First-principles data

Ta4CuGe (P4/mcc, #124) by r2SCAN => real part of the dielectric function at 633 nm 7.5, imaginary part of the relative permittivity at 633 nm 24